Calculated properties

r²SCAN+rVV10 run on silver(100) finished: d-band centre of top-layer Ag relative to the Fermi level = -4.38 eV